Simulation summary

r²SCAN run on gold indium tin antimonide Au4In2SnSb in I4/mmm, (100)-oriented surface, d_slab = 8.4 Å finished: surface energy per unit area = 0.45 J/m2